(-111) facet of monoclinic HfO<sub>2</sub> hydroxylated to 2.3 terminal and 2.3 bridging OH sites per nm², gain peak (mostly the antisymmetric C-H stretch of CH3 bonded to Si) in the infrared difference spectrum (after less before, reacting groups only, field normal to the surface, 20 cm-1 line width) of the step O-H* + SiMe3(NMe2) → O-SiMe3* + HNMe2, 1.3 nm² per periodic cell | r2SCAN+rVV10 (remark: such values missed their lab check in r2SCAN+rVV10; the product may have lower forms) | wave number (harmonic) 3087 cm^-1
otherwise H-terminated Si(001)-2×1, band of the rock of SiH3 bonded to Ge (2 modes per cell) at the reacting site after the step SiH3Cl(g) → SiH3* + Cl* (at neighbouring atoms of two dimers in one row (bare Ge and bare Ge)), 2.4 nm² per periodic cell | r2SCAN+rVV10 (remark: the product may have lower forms) | intensity-weighted centroid of the harmonic frequencies 512 cm^-1 | harmonic freq. (deuterated, H → D) 382 cm^-1